Calculated properties

When the (100) surface of Mg4Zr5 [I4/mmm] (14.1 Å film) is calculated with HSE06, the work function is 3.3 eV. When the (001) surface of Ca2RhF8 [C2/m] (12.7 Å film) is calculated with vdW-DF2, the work function is 6.4 eV.